DFT results

According to revPBE+D3(BJ), wurtzite ZnTe has a formation energy of -0.3 eV/atom. When ZnTe (zincblende (B3), F-43m) is measured, the formation enthalpy is -120 kJ/mol (298 K). At the PET-OMAD-S+D3(BJ) (machine-learned potential) level, W₂Mo₂S₇Te (space group P3m1, #156) shows a lowest optical phonon at the zone centre (negative if imaginary) of 22.74 cm⁻¹.